Computed values

| compound | space group | theory | remark | photon energy hν at the 1 per micron onset of direct absorption [eV] | calculated onset–gap separation (E<sub>onset</sub> − E<sub>gap</sub>) [eV] | photon energy hν at the 10 per micron onset of direct absorption [eV] | direct contribution to the absorption coefficient at 589 nm [per μm] | theoretical maximum power conversion efficiency of a 0.5 μm thick solar cell from direct absorption [%] |
|---|---|---|---|---|---|---|---|---|
| Na<sub>4</sub>BiSc<sub>3</sub>S<sub>8</sub> (sodium bismuth scandium sulfide) | No. 166 | r2SCAN shifted to the HSE06 gap | - | 3.17 | 0.57 | 3.40 | 0.00 | 2.5 |
| LiClO<sub>4</sub> | No. 62 | r2SCAN shifted to the HSE06 gap | - | 8.91 | 0.56 | 9.36 | 0.00 | 0.0 |
| Ca<sub>7</sub>H<sub>12</sub>At<sub>2</sub> | No. 174 | r2SCAN shifted to the HSE06 gap + spin-orbit coupling | - | 3.98 | 0.64 | 4.27 | 0.00 | 0.0 |
| VO<sub>2</sub>F | No. 9 | r2SCAN shifted to the HSE06 gap | - | 3.05 | 0.13 | 3.10 | 0.00 | 3.9 |
| C<sub>2</sub>H<sub>4</sub>Cl<sub>2</sub> | No. 62 | r2SCAN+rVV10 shifted to the HSE06 gap | - | 7.12 | 0.24 | 7.38 | 0.00 | 0.0 |
| C<sub>13</sub>H<sub>15</sub>BrO<sub>3</sub> | No. 4 | r2SCAN+rVV10 shifted to the HSE06 gap | - | 4.43 | 0.07 | 4.46 | 0.00 | 0.0 |
| Mg(BH<sub>4</sub>)<sub>2</sub> | No. 102 | r2SCAN shifted to the HSE06 gap | - | 7.29 | 0.59 | 7.94 | 0.00 | 0.0 |
| RbBrCl3 | P1 | r2SCAN+rVV10 shifted to the HSE06 gap | - | 3.74 | 0.21 | 3.84 | 0.00 | 0.5 |
| CaPtF<sub>6</sub> (calcium platinum fluoride) | No. 148 | r2SCAN shifted to the HSE06 gap | - | 5.04 | 0.08 | 7.45 | 0.00 | 0.0 |
| DyI3 | C2/m | r2SCAN+rVV10 shifted to the HSE06 gap | 4f levels left out | 3.96 | 0.43 | 4.14 | 0.00 | 0.1 |
| K<sub>3</sub>EuGe<sub>2</sub>O<sub>7</sub> | No. 194 | r2SCAN shifted to the HSE06 gap | - | 3.85 | 0.07 | 8.21 | 0.00 | 0.2 |
| C<sub>14</sub>H<sub>10</sub>Cl<sub>2</sub>N<sub>4</sub> | No. 15 | r2SCAN+rVV10 shifted to the HSE06 gap | - | 3.61 | 0.12 | 4.00 | 0.00 | 0.7 |
| orthorhombic CsCaI<sub>3</sub> | No. 62 | r2SCAN+rVV10 shifted to the HSE06 gap | - | 5.24 | 0.12 | 5.44 | 0.00 | 0.0 |
| monoclinic Cs₂EuP₂O₇ | C2/c | r2SCAN shifted to the HSE06 gap | - | 3.76 | 0.86 | 4.47 | 0.00 | 1.0 |
| CsSrGaF<sub>6</sub> (cesium strontium gallium fluoride) | No. 149 | r2SCAN shifted to the HSE06 gap | - | 8.44 | 0.48 | 9.05 | 0.00 | 0.0 |
| C<sub>4</sub>H<sub>18</sub>CaCl<sub>2</sub>O<sub>8</sub> | No. 15 | r2SCAN+rVV10 shifted to the HSE06 gap | - | 7.25 | 0.33 | 7.78 | 0.00 | 0.0 |
| LiUCl6 | C2 | r2SCAN+rVV10 shifted to the HSE06 gap | - | 4.58 | 1.06 | 4.75 | 0.00 | 0.2 |
| Rb2ReBr4F2 | C2/m | r2SCAN+rVV10 shifted to the HSE06 gap | - | 2.88 | 0.13 | 3.36 | 0.00 | 3.0 |
| (N<sub>2</sub>H<sub>6</sub>)(C<sub>2</sub>O<sub>2</sub>N<sub>8</sub>) | No. 2 | r2SCAN+rVV10 shifted to the HSE06 gap | - | 4.49 | 0.10 | 4.53 | 0.00 | 0.0 |
| FrNaS (francium sodium sulfide) | No. 129 | r2SCAN+rVV10 shifted to the HSE06 gap | - | 3.17 | 0.14 | 4.12 | 0.00 | 2.8 |
| Bi6O7Cl3F | Pnma | r2SCAN shifted to the HSE06 gap + spin-orbit coupling | - | 3.68 | 0.26 | 4.14 | 0.00 | 0.7 |
| NiTi2O2(PO4)2 | P21/c | r2SCAN+U shifted to the HSE06 gap | - | 4.78 | 0.12 | 5.05 | 0.00 | 0.0 |
| C<sub>13</sub>H<sub>12</sub>CrO<sub>5</sub> | No. 2 | r2SCAN+rVV10 shifted to the HSE06 gap | - | 4.20 | 0.01 | 4.25 | 0.00 | 0.0 |
| Ba3CaS4 | P4/mmm | r2SCAN+rVV10 shifted to the HSE06 gap | - | 3.17 | 0.16 | 3.75 | 0.00 | 3.1 |